| Formula | System | Functional | Remark | ⁷¹Ga QCC (C_Q) [MHz] | Quadrupolar asymmetry parameter ηQ |
|---|---|---|---|---|---|
| a-InGaZnO4 at a low density of 5.53 g/cm³ | Ga atom (neighbours O at 1.81, 1.81 and 1.87 Å; H at 1.66 Å; nearest metal Zn at 3.03 Å; 1.66 Å from the defect) at an O vacancy holding one H (charge +1; as H on metal; the missing O was bonded to 2 In and 1 Ga; nearest metals Ga at 2.0 Å, In at 2.1 Å, In at 2.7 Å, Ga at 3.0 Å and Zn at 3.3 Å) | HSE06 on r2SCAN geometries | such values missed their lab check; a learned potential made the glass | 17.6 | 0.66 |